Computed values

At the r2SCAN+rVV10 level, the reaction Hf-O + CH3OH → Hf-OCH3 + H-O of one molecule with one Hf-O bond in vitreous HfSiO4 (in the pre-reaction complex at one representative 2.02 Å Hf–O bond, attacked Hf coordinated by 6 O, leaving O by 3 Hf at 113° and 147° to that bond) (remark: a learned potential made the glass; other bonds change too) shows a partial charge of the attacked hafnium from Bader analysis of 2.65 e, a q_Bader(leaving O) of -1.32 e, an atoms-in-molecules (AIM) net charge of the molecule's oxygen of -1.23 e and a Bader charge q(H) of the transferred atom of 0.66 e.
According to r2SCAN+rVV10, the reaction Hf-O + H2 → Hf-H + H-O of one molecule with one Hf-O bond in vitreous HfAl2O5 (TS for attack on Hf with 7 O ligands, at one bond of length 1.93 Å selected for a low transition state, leaving O attached to 2 Hf at 150° relative to the bond) (remark: a learned potential made the glass; the attacked bond doesn't fully break) has a partial charge of the attacked hafnium from Bader analysis of 2.55 e, a q_Bader(leaving O) of -1.26 e, a QTAIM charge of the molecule's attacking H atom of -0.49 e and a Bader charge q(H) of the transferred atom of 0.51 e.